Simulation summary

An O atom (bonded to 3 In and 1 Zn; 3.05 Å from the defect) at an O vacancy holding one H (charge +1; as H on metal; the missing O was bonded to 3 In and 1 Ga; nearest metals Ga at 1.9 Å, In at 2.3 Å, In at 2.4 Å, In at 2.5 Å and In at 3.0 Å) in low-density amorphous InGaZnO4 (5.53 g/cm³) was studied in HSE06 on r2SCAN geometries (remark: such values missed their lab check; a learned potential made the glass), where its ¹⁷O QCC (C_Q) equals -1.24 MHz.